Simulation summary

[r²SCAN] UCoAl4 in No. 189: CIELAB lightness L* = 80, a* coordinate in CIELAB color space = 1, CIELAB b* = 4, C*_ab = 4
[r²SCAN] ScRhCuZn in I-4m2: CIELAB lightness L* = 76, a* coordinate in CIELAB color space = -3, CIELAB b* = 1, C*_ab = 3
[r2SCAN+U] Sr3AlV2O9 in No. 164: CIELAB lightness L* = 53, a* coordinate in CIELAB color space = -2, CIELAB b* = -9, C*_ab = 9
[r²SCAN] Ni13Ga9 in No. 12: CIELAB lightness L* = 77, a* coordinate in CIELAB color space = 3, CIELAB b* = 15, C*_ab = 15